Calculated properties

corundum (Al2O3), pair made of an oxygen-site vacancy and a hafnium atom occupying an aluminum lattice site (VO–HfAl), 0 charge state, S = 1/2, symmetry close to C1 by r²SCAN on HSE06 geometries => integrated spin density summed over all Al sites 0.24 electrons, integrated spin density summed over all Hf sites 0.52 electrons, integrated spin density summed over all O sites 0.24 electrons